* orthorhombic Ti₂NbC₃ (titanium niobium carbide) in Pnma, (010) facet: the study of adsorption in HSE06 (starting from r2SCAN's structures) adsorption energy of H by HSE06 -0.20 eV
* (101) monoclinic intermetallic CaCu surface in P2₁/m: the study of adsorption in HSE06 (starting from r2SCAN's structures) adsorption energy of H by HSE06 -0.585 eV
* Ti4NbC4 in I4/m, (001) surface: the study of adsorption in HSE06 (starting from r2SCAN's structures) adsorption energy of H by HSE06 -1.03 eV, adsorption energy of N by HSE06 -2.98 eV, adsorption energy of H less that of N by HSE06 1.95 eV
* (001) orthorhombic intermetallic LaNiRhIn surface in Pmma: the study of adsorption in HSE06 (starting from r2SCAN's structures) adsorption energy of H by HSE06 -0.135 eV, adsorption energy of CO by HSE06 -0.20 eV, adsorption energy of H less that of CO by HSE06 0.06 eV
* lautite (CuAsS) in Pnma, (100) facet: the study of adsorption in HSE06 (starting from r2SCAN's structures) (remark: at this coverage) adsorption energy of H by HSE06 0.37 eV, adsorption energy of H less that of S by HSE06 -0.40 eV
* SrRh2Al3 in Cmcm, (100) surface: the study of adsorption in HSE06 (starting from r2SCAN's structures) adsorption energy of H by HSE06 -0.35 eV, adsorption energy of S by HSE06 -2.715 eV, adsorption energy of H less that of S by HSE06 2.37 eV
* Ni2PtSi4 in R-3m, (10-11) surface: the study of adsorption in HSE06 (starting from r2SCAN's structures) adsorption energy of H by HSE06 -0.64 eV, adsorption energy of CH3 by HSE06 -0.34 eV, adsorption energy of H less that of CH3 by HSE06 -0.30 eV
* orthorhombic ZrOsSi (zirconium osmium silicide) in Pnma, (101) facet: the study of adsorption in HSE06 (starting from r2SCAN's structures) adsorption energy of H by HSE06 -1.283 eV